SiH2Cl2(ads) on the mixed Si–Ti termination of C54-TiSi2(131) (unit cell edges a < b < c) by detailed balance with unit sticking on RPBE//rev-vdW-DF2 (remark: the same calculation in rev-vdW-DF2 missed its lab check on binding energies; some starts fell apart, so it may be short-lived) => lg(k_des/s⁻¹) at T = 200 °C 9.7, lg(k_des/s⁻¹) at T = 300 °C 10.9, lg(k_des/s⁻¹) at T = 400 °C 11.6
Al(CH3CH(CH3)O)(N(CH3)2)2 adsorbed on Al-terminated Al3Ti(110) by detailed balance with unit sticking on rev-vdW-DF2 (remark: this method missed its lab check on binding energies) => lg(k_des/s⁻¹) at T = 200 °C -9.7, lg(k_des/s⁻¹) at T = 300 °C -4.3, lg(k_des/s⁻¹) at T = 400 °C -0.5
SiCl2 adsorbed on the Ru(0001) surface by detailed balance with unit sticking on rev-vdW-DF2 (remark: this method missed its lab check on binding energies) => lg(k_des/s⁻¹) at T = 200 °C -17.9, lg(k_des/s⁻¹) at T = 300 °C -11.9, lg(k_des/s⁻¹) at T = 400 °C -7.7
Al(N(CH3)2)(CH3)2 adsorbed on Mo(111) by detailed balance with unit sticking on optB88-vdW//rev-vdW-DF2 (remark: the same calculation in rev-vdW-DF2 missed its lab check on binding energies) => lg(k_des/s⁻¹) at T = 200 °C -16.7, lg(k_des/s⁻¹) at T = 300 °C -10.4, lg(k_des/s⁻¹) at T = 400 °C -6.0
HCOOH adsorbed on the W(110) surface by detailed balance with unit sticking on RPBE//rev-vdW-DF2 (remark: the same calculation in rev-vdW-DF2 missed its lab check on binding energies) => lg(k_des/s⁻¹) at T = 200 °C 10.1, lg(k_des/s⁻¹) at T = 300 °C 11.4, lg(k_des/s⁻¹) at T = 400 °C 12.3
MoCl3 adsorbed on Si-terminated tetragonal MoSi2(112) by detailed balance with unit sticking on optB88-vdW//rev-vdW-DF2 (remark: the same calculation in rev-vdW-DF2 missed its lab check on binding energies; some starts fell apart, so it may be short-lived) => lg(k_des/s⁻¹) at T = 200 °C -30.9, lg(k_des/s⁻¹) at T = 300 °C -22.3, lg(k_des/s⁻¹) at T = 400 °C -16.4
SiCl(CH3)3 adsorbed on the Ni(111) surface by detailed balance with unit sticking on rev-vdW-DF2 (remark: this method missed its lab check on binding energies) => lg(k_des/s⁻¹) at T = 200 °C 10.3, lg(k_des/s⁻¹) at T = 300 °C 11.2, lg(k_des/s⁻¹) at T = 400 °C 11.8
SiI4 on the Si-terminated (111) surface of NiSi2 by detailed balance with unit sticking on optB88-vdW//rev-vdW-DF2 (remark: the same calculation in rev-vdW-DF2 missed its lab check on binding energies; an adsorbate has partly split) => lg(k_des/s⁻¹) at T = 200 °C 5.0, lg(k_des/s⁻¹) at T = 300 °C 6.8, lg(k_des/s⁻¹) at T = 400 °C 8.1
Al(N(CH3)2)2Cl adsorbed on Al-terminated θ-CuAl2(001) by detailed balance with unit sticking on r²SCAN+rVV10//rev-vdW-DF2 (remark: the same calculation in rev-vdW-DF2 missed its lab check on binding energies) => lg(k_des/s⁻¹) at T = 200 °C -11.6, lg(k_des/s⁻¹) at T = 300 °C -6.2, lg(k_des/s⁻¹) at T = 400 °C -2.3
Al(C2H5)2(acac) adsorbed on Al/Ir-terminated IrAl(110), acac: acetylacetonate by detailed balance with unit sticking on r²SCAN+rVV10//rev-vdW-DF2 (remark: the same calculation in rev-vdW-DF2 missed its lab check on binding energies; a bond is so stretched that an adsorbate may be little more than its pieces) => lg(k_des/s⁻¹) at T = 200 °C -3.0, lg(k_des/s⁻¹) at T = 300 °C 1.5, lg(k_des/s⁻¹) at T = 400 °C 4.6
Rh(CH2CHCH2)(CO)2 adsorbed on Al/Rh-terminated RhAl(110) by detailed balance with unit sticking on r²SCAN+rVV10//rev-vdW-DF2 (remark: the same calculation in rev-vdW-DF2 missed its lab check on binding energies) => lg(k_des/s⁻¹) at T = 200 °C -16.1, lg(k_des/s⁻¹) at T = 300 °C -10.0, lg(k_des/s⁻¹) at T = 400 °C -5.8
MoI3 on the Si-terminated (110) surface of Mo3Si by detailed balance with unit sticking on r²SCAN+rVV10//rev-vdW-DF2 (remark: the same calculation in rev-vdW-DF2 missed its lab check on binding energies) => lg(k_des/s⁻¹) at T = 200 °C -33.6, lg(k_des/s⁻¹) at T = 300 °C -24.5, lg(k_des/s⁻¹) at T = 400 °C -18.2
AlH2(N(CH3)2) surface species on Al-terminated RuAl(100) by detailed balance with unit sticking on RPBE//rev-vdW-DF2 (remark: the same calculation in rev-vdW-DF2 missed its lab check on binding energies) => lg(k_des/s⁻¹) at T = 200 °C -0.1, lg(k_des/s⁻¹) at T = 300 °C 3.1, lg(k_des/s⁻¹) at T = 400 °C 5.3
cyclo[CH2CH2CH2CHCH] adsorbed on Si-terminated ZrSi2(021) (axes c < a < b) by detailed balance with unit sticking on rev-vdW-DF2 (remark: this method missed its lab check on binding energies) => lg(k_des/s⁻¹) at T = 200 °C 4.5, lg(k_des/s⁻¹) at T = 300 °C 6.9, lg(k_des/s⁻¹) at T = 400 °C 8.5
CH3NCCH2 on Al/Sc-terminated Al3Sc(111) by detailed balance with unit sticking on optB88-vdW//rev-vdW-DF2 (remark: the same calculation in rev-vdW-DF2 missed its lab check on binding energies) => lg(k_des/s⁻¹) at T = 200 °C -8.3, lg(k_des/s⁻¹) at T = 300 °C -3.6, lg(k_des/s⁻¹) at T = 400 °C -0.4
AlH2[CH3C(NCH3)2] adsorbate on the (111) facet of Ir, Me-amd: N,N'-dimethylacetamidinate by detailed balance with unit sticking on optB88-vdW//rev-vdW-DF2 (remark: the same calculation in rev-vdW-DF2 missed its lab check on binding energies; a bond is so stretched that an adsorbate may be little more than its pieces) => lg(k_des/s⁻¹) at T = 200 °C -24.6, lg(k_des/s⁻¹) at T = 300 °C -17.3, lg(k_des/s⁻¹) at T = 400 °C -12.2
CuI adsorbed on Cu(111) by detailed balance with unit sticking on optB88-vdW//rev-vdW-DF2 (remark: the same calculation in rev-vdW-DF2 missed its lab check on binding energies) => lg(k_des/s⁻¹) at T = 200 °C -11.3, lg(k_des/s⁻¹) at T = 300 °C -6.6, lg(k_des/s⁻¹) at T = 400 °C -3.3
Al(CH3)Cl2 on the Al-terminated (110) surface of Al3Ta by detailed balance with unit sticking on optB88-vdW//rev-vdW-DF2 (remark: the same calculation in rev-vdW-DF2 missed its lab check on binding energies) => lg(k_des/s⁻¹) at T = 200 °C -3.4, lg(k_des/s⁻¹) at T = 300 °C 0.1, lg(k_des/s⁻¹) at T = 400 °C 2.6
NO on the Sc/Si-terminated ScSi(010) surface (c < a < b setting) by detailed balance with unit sticking on RPBE//rev-vdW-DF2 (remark: the same calculation in rev-vdW-DF2 missed its lab check on binding energies) => lg(k_des/s⁻¹) at T = 200 °C -11.4, lg(k_des/s⁻¹) at T = 300 °C -6.6, lg(k_des/s⁻¹) at T = 400 °C -3.2
SiCl3N(CH3)2 on Co/Si-terminated CoSi2(110) by detailed balance with unit sticking on optB88-vdW//rev-vdW-DF2 (remark: the same calculation in rev-vdW-DF2 missed its lab check on binding energies) => lg(k_des/s⁻¹) at T = 200 °C 9.0, lg(k_des/s⁻¹) at T = 300 °C 10.4, lg(k_des/s⁻¹) at T = 400 °C 11.4
PH3 on Al/Ni-terminated NiAl(110) by detailed balance with unit sticking on RPBE//rev-vdW-DF2 (remark: the same calculation in rev-vdW-DF2 missed its lab check on binding energies) => lg(k_des/s⁻¹) at T = 200 °C 11.6, lg(k_des/s⁻¹) at T = 300 °C 12.2, lg(k_des/s⁻¹) at T = 400 °C 12.6
SiH3CH3 on Ni/Si-terminated NiSi(111) by detailed balance with unit sticking on optB88-vdW//rev-vdW-DF2 (remark: the same calculation in rev-vdW-DF2 missed its lab check on binding energies) => lg(k_des/s⁻¹) at T = 200 °C 10.7, lg(k_des/s⁻¹) at T = 300 °C 11.3, lg(k_des/s⁻¹) at T = 400 °C 11.8
SiH2I2 adsorbed on Ni-terminated δ-Ni2Si(100) (axes b < a < c) by detailed balance with unit sticking on rev-vdW-DF2 (remark: this method missed its lab check on binding energies; an adsorbate has partly split; some starts fell apart, so it may be short-lived) => lg(k_des/s⁻¹) at T = 200 °C -10.1, lg(k_des/s⁻¹) at T = 300 °C -5.3, lg(k_des/s⁻¹) at T = 400 °C -2.0
BH2F adsorbed on the Rh(111) surface by detailed balance with unit sticking on rev-vdW-DF2 (remark: this method missed its lab check on binding energies; some starts fell apart, so it may be short-lived) => lg(k_des/s⁻¹) at T = 200 °C 12.9, lg(k_des/s⁻¹) at T = 300 °C 12.8, lg(k_des/s⁻¹) at T = 400 °C 12.8